First-principles data

With r2SCAN+D3(BJ), we obtain for nickel disulfide (NiS2) (space group P-3m1, #164) an elastic constant C13 of 33.50 GPa, an elastic constant C33 of 42.50 GPa, an elastic constant C44 of 17.13 GPa and a Poisson's ratio (Hill average) of 0.274.

Calculations on Mn4NiC2As (space group P-6m2, #187) with r²SCAN yield an elastic constant C13 of 93.92 GPa, an elastic constant C33 of 170.2 GPa, an elastic constant C44 of 80.57 GPa, a largest spin moment on one atom of 2.736 μB, a Poisson's ratio (Hill average) of 0.286 and a longitudinal speed of sound in a polycrystal of 5.753 km/s.

With SOGGA, we obtain for Ca2LaTaO6 (space group R-3, #148) an elastic constant C13 of 75.81 GPa, an elastic constant C33 of 192.8 GPa, an elastic constant C44 of 58.76 GPa, a Poisson's ratio (Hill average) of 0.297, a longitudinal speed of sound in a polycrystal of 6.132 km/s and a transverse speed of sound in a polycrystal of 3.296 km/s.

With r²SCAN, we obtain for ScInSe2 (space group R-3m, #166) an elastic constant C13 of 27.09 GPa, an elastic constant C33 of 84.67 GPa, an elastic constant C44 of 25.38 GPa, a Poisson's ratio (Hill average) of 0.255, a longitudinal speed of sound in a polycrystal of 3.964 km/s and a transverse speed of sound in a polycrystal of 2.273 km/s.